First-principles data

According to r²SCAN, the (110) tetragonal iridium platinum germanide IrPtGe₄ surface [I4₁/amd, tetragonal] (8.4 Å film) (remark: doubtful) has an average DOS within approximately ±0.2 eV of the Fermi level of 0.418 states/eV per atom.

At the r²SCAN level, the (101) surface of tetragonal Ba₃Mg₂ intermetallic [P4/mmm, tetragonal] (8.4 Å film) shows an average DOS within approximately ±0.2 eV of the Fermi level of 1.264 states/eV per atom.

At the r²SCAN level, the (100) tetragonal europium iridium silicide EuIr₂Si₂ surface [I4/mmm, tetragonal] (8.1 Å film) shows an average DOS within approximately ±0.2 eV of the Fermi level of 0.831 states/eV per atom, a spin polarization ratio near the Fermi energy of 53.27 % and a max. atomic spin moment ms of 6.495 Bohr magnetons.

At the r²SCAN level, the (001) surface of ScAu8Ga2 [C2/m] (19.4 Å film) shows an average DOS within approximately ±0.2 eV of the Fermi level of 0.272 states/eV per atom.